Calculated properties

Compound, Space group, Case, Functional, Remark, Density of states within about 0.2 eV of the Fermi level [states/eV per atom]
Au3SnBi3, R-3, "(0001) surface, 11.3 Å film", DFT-LDA, doubtful, 0.508
AlSc2Y (110), P4mm, 7.0 Å slab, DFT-LDA, -, 1.590